Simulation summary

BaGaGe in P$\bar{6}$m2, #187 by DFT-HSE06 → calculated energy gap 0.0 eV
Rb$_3$WO$_3$F$_3$ in R3, #146 by DFT-HSE06 → calculated energy gap 6.2 eV